Calculated properties

Formula	Space group	Case	Theory	Remark	Result
Mg₃Y₃Pt₂Cu	P31m, #157	neutral vacant Y site (Va_Y), 27-atom cell	DFT (r2SCAN)	-	mean density of states in a window of roughly ±0.4 eV centred on EF 0.655 states/eV per atom
WC-type MoN	P-6m2	Sb substituting for Mo, 25% Sb	hybrid DFT (HSE06)	-	mean density of states in a window of roughly ±0.4 eV centred on EF 0.304 states/eV per atom
ordered Ta₀.₅Nb₀.₅CoP	Pmn2₁, #31	-	DFT (r2SCAN)	-	mean density of states in a window of roughly ±0.4 eV centred on EF 0.663 states/eV per atom; excess enthalpy over a mechanical mixture of Pnma TaCoP and Pnma NbCoP -1.466 meV atom⁻¹
VWCr2	P4/mmm	Ta substituting for W, 1 in 8	HISS	-	mean density of states in a window of roughly ±0.4 eV centred on EF 0.502 states/eV per atom
Pt2Ni3CuAl6	Cm	Ga substituting for Pt (next to 8 Al, 1 Cu, 4 Ni and 1 Pt), 1 in 6	hybrid DFT (HSE06)	-	mean density of states in a window of roughly ±0.4 eV centred on EF 0.197 states/eV per atom
In2CuAu3Sn3	P3m1	neutral In vacancy (4-fold site), 36-atom cell	hybrid DFT (HSE06)	-	mean density of states in a window of roughly ±0.4 eV centred on EF 0.325 states/eV per atom
BaMg4Pd	Pmma	-	r2SCAN+SOC	-	mean density of states in a window of roughly ±0.4 eV centred on EF 0.567 states/eV per atom
ordered LaRuGe₀.₅Si₀.₅	P4mm, #99	neutral Ge-on-Si antisite (Ge_Si), 24-atom cell	optB88-vdW	-	mean density of states in a window of roughly ±0.4 eV centred on EF 0.688 states/eV per atom
HfFeAl₅	P4/mmm, #123	Fe-site Co (Co_Fe), 1 in 4	hybrid DFT (HSE06)	-	mean density of states in a window of roughly ±0.4 eV centred on EF 0.277 states/eV per atom
ordered Ta₀.₅Nb₀.₅AsSe	C2/c, #15	-	hybrid DFT (HSE06)	-	mean density of states in a window of roughly ±0.4 eV centred on EF 0.353 states/eV per atom
infinite-layer SrCuO2	P4/mmm	Ca substituting for Sr, 1 in 8	DFT (r2SCAN)	-	mean density of states in a window of roughly ±0.4 eV centred on EF 0.179 states/eV per atom
CsCl-type ruthenium aluminide	-	Ru-site Co (Co_Ru), 1 in 16	DFT (LDA)	-	mean density of states in a window of roughly ±0.4 eV centred on EF 0.767 states/eV per atom
Y₂ZnSb₄	P4̄m2, #115	neutral Zn-on-Sb antisite (Zn_Sb) (site 2 of 3), 28-atom cell	DFT (PBEsol)	-	mean density of states in a window of roughly ±0.4 eV centred on EF 0.321 states/eV per atom
SrPtAs	I4₁md, #109	-	hybrid DFT (HSE06)	-	mean density of states in a window of roughly ±0.4 eV centred on EF 0.329 states/eV per atom
zirconium monosulfide (ZrS)	P4/nmm, #129	Zr-site Li (Li_Zr), 25% Li	hybrid DFT (HSE06)	-	mean density of states in a window of roughly ±0.4 eV centred on EF 0.282 states/eV per atom
SrAg₂BiF₈	P1̄, #2	-	r2SCAN+SOC	doubtful: the average over energy may be far from the value at the Fermi level itself, and can even change the other way	mean density of states in a window of roughly ±0.4 eV centred on EF 0.489 states/eV per atom